First-principles data

formula & symmetry & functional & result \\
\hline
Y$_2$Zn$_{16}$In & R3m & DFT-r2SCAN & average Bader volume of Y 16.5 Å³; average Bader volume of Zn 15.5 Å³; average Bader volume of In 20.6 Å³ \\
C$_4$H$_9$NO$_4$S & Pc & r²SCAN+rVV10 & average Bader volume of C 6.9 Å³; average Bader volume of H 4.2 Å³; average Bader volume of O 16.3 Å³; average Bader volume of N 14.9 Å³; average Bader volume of S 23.5 Å³ \\
RhPd$_2$Sb$_4$ & C2/m & DFT-r2SCAN & average Bader volume of Rh 18.2 Å³; average Bader volume of Pd 19.2 Å³; average Bader volume of Sb 23.5 Å³ \\
ordered MgIn$_{0.5}$Al$_{0.5}$ & P4/mmm & DFT-r2SCAN & average Bader volume of Mg 7.4 Å³; average Bader volume of In 34.4 Å³; average Bader volume of Al 33.9 Å³ \\
MgSbAsO6 & P-31c & DFT-r2SCAN & average Bader volume of Mg 5.1 Å³; average Bader volume of Sb 8.9 Å³; average Bader volume of As 5.8 Å³; average Bader volume of O 12.9 Å³ \\
Ca5Mg4Zn & P4/mmm & DFT-r2SCAN & average Bader volume of Ca 17.8 Å³; average Bader volume of Mg 42.6 Å³; average Bader volume of Zn 38.9 Å³ \\
Li$_4$AgGaAl$_2$ & P-4m2 & DFT-r2SCAN & average Bader volume of Li 3.6 Å³; average Bader volume of Ag 33.6 Å³; average Bader volume of Ga 33.3 Å³; average Bader volume of Al 20.1 Å³ \\
SrRh2Cu3 & Cmcm & DFT-r2SCAN & average Bader volume of Sr 19.2 Å³; average Bader volume of Rh 20.0 Å³; average Bader volume of Cu 15.2 Å³ \\